Within PBEsol, Sr3TiSn2O9 (No. 164) is found to have a formation energy per atom of -2.60 eV atom⁻¹.

Within PBEsol, AgNi2Au2Sn (No. 44) is found to have a formation energy per atom of 0.06 eV atom⁻¹.

Within LAK, ZrTaSe2Te2 (No. 156) (remark: doubtful: it includes the strain energy of another functional's geometry) is found to have a formation energy per atom of -0.83 eV atom⁻¹.

Within AM05, VRuTaO6 (No. 102) (remark: doubtful: it includes the strain energy of another functional's geometry) is found to have a formation energy per atom of -2.16 eV atom⁻¹.

Sr3GaO (Pm-3m) was studied in TPSS, where its formation energy per atom equals -1.26 eV atom⁻¹.

CaHf2Pt3 (No. 123) was studied in MACE-MPA-0 (machine-learned potential), where its formation energy per atom equals -1.04 eV atom⁻¹.

Within HSE06, SrCaPt2Cd (No. 44) is found to have a formation energy per atom of -0.83 eV atom⁻¹.

CaZnSn (No. 129) was studied in HSE06 (remark: doubtful: it includes the strain energy of another functional's geometry), where its formation energy per atom equals -0.50 eV atom⁻¹.

Sc3HfN4 (No. 65) was studied in revTPSS, where its formation energy per atom equals -2.04 eV atom⁻¹.

Within AM05, Mg3La3Cu2AuZn3 (No. 44) (remark: doubtful: it includes the strain energy of another functional's geometry) is found to have a formation energy per atom of -0.24 eV atom⁻¹.

Sc2AuO2 (I4/mmm) was studied in PBEsol, where its formation energy per atom equals -2.58 eV atom⁻¹.

GaSi5 (P-3m1) was studied in HSE06 (remark: doubtful: it includes the strain energy of another functional's geometry), where its formation energy per atom equals 0.59 eV atom⁻¹.